DFT results

With DFT-r2SCAN, we obtain for CuCo3Se4 (I-42m) a calculated band gap of 0.00 eV.
Calculations on SrCoO2 (I-42d) with r2SCAN+U yield a formation energy of -2.07 eV/atom.
Calculations on LiLuO2 (Pnnm) with DFT-HSE06 yield a net magnetic moment of 0.00 μB/atom.
Calculations on HfMn3Rh4 (Cmmm) with DFT-r2SCAN yield a volume of 14.8 Å³/atom.